Sc₂AlNbO₇(010) (Cm, No. 8) (8.9 Å film) was studied in r²SCAN+rVV10, where its computed smallest direct gap equals 4.237 eV. Na₂CrO₄ (sodium chromate) (I4̄2m, No. 121) was studied in HSE12s, where its computed smallest direct gap equals 4.919 eV. La₂Cu₃Pd₃Ni₄ (Cmmm, No. 65) was studied in r²SCAN, where its mean distance from Cu to its 8 nearest neighbours equals 2.552 Å. Within GGA-PBEsol, Ge substituting for Sb (5-fold site) in a sheet of InSb2S4F (1 in 8) is found to have a substitution energy of 0.5 eV.